Compound	Symmetry	Case	Functional	Remark	Result
free-standing pristine monolayer h-BN, at 6% biaxial tension	-	-	HSE06+rVV10 on r2SCAN+rVV10 geometries	-	highest filled level relative to the vacuum -6.78 eV; lowest empty level relative to the vacuum -1.17 eV
Rh	No. 225	surface step with line direction [011] on the (100) plane, unreconstructed, monatomic step, from vicinal (7 -1 1), terrace width 9.3 Å	DFT (PBEsol)	-	lowering of the step energy by relaxation (per period) 55 meV; number of missing neighbours per period (within 3.20 Å, beyond the terraces') 1; step period 2.67 Å; step height 1.89 Å
W2N	No. 141	random substitution of nitrogen by chlorine, 6.2 defects per 100 lattice sites, i.e. 19% of the N sublattice, static lattice, directionally averaged	r2SCAN + Kubo-Greenwood on PBEsol geometries	not checked against measurements; the lattice partly rebuilt itself on relaxing; a cell changed shape, which a film might not allow; not fully relaxed	residual resistivity 150 μΩ cm; residual resistivity per defect concentration 24 μΩ cm per % of sites
ordered Hf0.5Zr0.5O2	No. 65	Co dopant on a Zr site (Co_Zr)	DFT (r2SCAN)	-	distance from the Co atom to its nearest neighbour, O (charge +2) 1.90 Å; displacement of the Co atom from the lattice site (charge +2) 0.00 Å; distance from the Co atom to its nearest neighbour, O (charge +1) 1.89 Å; displacement of the Co atom from the lattice site (charge +1) 0.01 Å; distance from the Co atom to its nearest neighbour, O (charge -2) 2.13 Å; displacement of the Co atom from the lattice site (charge -2) 0.00 Å
non-crystalline In–Ga–Zn oxide with [In]:[Ga]:[Zn] = 3:1:1	-	O atom (bonded to 3 In and 1 Zn; 3.32 Å from the defect) at an O vacancy (charge +2; the missing O was bonded to 3 In and 1 Ga; nearest metals Ga at 2.1 Å, In at 2.5 Å, In at 2.5 Å, In at 2.7 Å and In at 3.3 Å)	DFT (r2SCAN)	not checked against measurements; a learned potential made the glass; without the cell's charged background, about 0.2 eV higher per unit of positive charge; with the core hole its sign may differ	initial-state O 1s binding-energy shift (relative to its element's mean in the defect-free film) -0.17 eV; initial-state O 1s binding-energy shift (relative to the same atom without the defect) 0.15 eV
InGaZnO4 in the amorphous state	-	O atom (bonded to 1 In, 2 Ga and 1 Zn; 3.23 Å from the defect) at an O vacancy holding one H (charge +1; as H on metal; the missing O was bonded to 1 In, 1 Ga and 2 Zn; nearest metals Ga at 2.0 Å, Zn at 2.2 Å, Zn at 2.4 Å, In at 3.0 Å and Ga at 3.1 Å)	DFT (r2SCAN)	not checked against measurements; a learned potential made the glass; without the cell's charged background, about 0.2 eV higher per unit of positive charge; with the core hole its sign may differ	initial-state O 1s binding-energy shift (relative to its element's mean in the defect-free film) 0.39 eV; initial-state O 1s binding-energy shift (relative to the same atom without the defect) 0.07 eV
YAG (Al5Y3O12)	-	Si dopant on an O site (Si_O)	r2SCAN with HSE06 band edges	a further charge may be stable	highest stable charge 6 e; lowest stable charge -2 e
gas-phase reaction Hf(MeCp)2(CH3)2 + Si(NH2)4 → Hf(MeCp)2(CH3)(NH2) + Si(CH3)(NH2)3	-	second reactant: a molecular model of an amino group; surface modeled: silicon nitride	ωB97X-D3(BJ)	-	reaction entropy at 298 K and 1 bar 26.1 J/(mol K); zero-point contribution to the reaction enthalpy -0.5 kJ/mol
gas-phase ion-pair formation e⁻ + AlMe(OAc) → AlMe⁺ + OAc⁻ + e⁻	-	-	ωB97M-V//ωB97X-D3(BJ)	not checked against measurements	thermochemical threshold energy at 0 K 8.60 eV
amorphous Al2O3 slab with a coverage of 7.2 OH nm⁻², holding the O-Ru(PhEt)(Et-chd·H)* complex from addition of Ru(PhEt)(Et-chd) to O-H*	-	reaction Ru(PhEt)(Et-chd·H)* + H2 → Ru(Et-chd·H)(H2)* + PhEt (with further changes of bonds), simulation cell cross-section 1.11 nm²	HSE06-D3(BJ)//r2SCAN+rVV10	not checked against measurements; a higher saddle may lie on the way; a lower path may exist; one patch of a glass that a learned potential made; the slab has a lower form	activation barrier (from the adsorbed state) 0.23 eV; transition-state energy (relative to the separated reactants) 0.10 eV
the reaction Zn(C2H5)2* + MoO2F2* → Zn(C2H5)2F* + MoO2F* on Mo(110)	-	-	harmonic transition-state theory on RPBE//rev-vdW-DF2	a bond is so stretched that an adsorbate may be little more than its pieces; a lower path, on which other bonds change too, may exist; only an estimate, as no saddle converged	log10 of the backward rate constant in s⁻¹ (300 °C, per site at unit coverages) 7.8
isolated neutral Na–W atom pair	-	lowest-energy state found, separate α and β spatial orbitals	scalar-relativistic LDA	unlike r2SCAN's	net number of unpaired spins (0.6 Å apart) 1; net number of unpaired spins (1.1 Å apart) 1; net number of unpaired spins (1.6 Å apart) 3
bare NiAl(110)	-	C atom (bonded to 3 H and O) of intact adsorbed SiMe3(OMe), coverage 1.08 per nm²	r2SCAN+rVV10	-	bond length C-H 1.09 Å; bond length C-O 1.45 Å; height above the adsorbate-free surface's top heavy atom 2.9 Å
cleavage of bromine from surface-bound Al(CH3)Br, with Al(CH3) and Br both staying adsorbed, on Al3Ta(110) terminated by aluminum	-	-	harmonic transition-state theory on optB88-vdW//rev-vdW-DF2	the same calculation in rev-vdW-DF2 missed its lab check on barriers; the saddle has no imaginary mode on a rigid slab	log10 of the forward rate constant in s⁻¹ (200 °C) 8.6; log10 of the forward rate constant in s⁻¹ (300 °C) 9.4; log10 of the forward rate constant in s⁻¹ (400 °C) 9.9; log10 of the backward rate constant in s⁻¹ (300 °C, per site at unit coverages) 12.3
the gas-phase ion-pair formation e⁻ + Fe(CO)4(PH3) → Fe(CO)3(PH3)⁻ + CO⁺ + e⁻	-	-	PBE0-D3(BJ)//ωB97X-D3(BJ)	not checked against measurements	thermochemical threshold energy at 0 K 13.94 eV
bare Ir(111)	-	O atom (bonded to C) of intact adsorbed CO, coverage 0.98 per nm²	r2SCAN ΔSCF on r2SCAN+rVV10 geometries	-	core-level O 1s binding energy (from the Fermi level, calibrated to one measured line) 532.08 eV